Computed values

compound; case; theory; remark; ¹⁷O NMR quadrupolar coupling parameter C_Q [MHz]; electric field gradient asymmetry parameter
amorphous InGaZnO4; "O atom (bonded to 1 In, 2 Ga and 1 Zn; 3.89 Å from the defect) at interstitial H (charge -1; as H on metal; nearest metals Ga at 1.8 Å, In at 2.0 Å, Ga at 2.9 Å, In at 2.9 Å and In at 3.0 Å)"; DFT-r2SCAN; "such values missed their lab check; a learned potential made the glass; usually not the lowest form at this charge"; 3.41; 0.35